Calculated properties

According to r²SCAN, a vacancy of C next to interstitial H in 4H-SiC (space group P63mc) (4H polytype, charge +1, Cs symmetry, local vibrational mode: the only one, mainly a stretch of Si-H) (remark: may depend on the cell's size and k-points; rough, as the stretch pulls hard on its neighbours) has a harmonic frequency of 1622 1/cm and a wavenumber ν̃ in the harmonic approximation for ²H on the defect's H site of 1178 1/cm.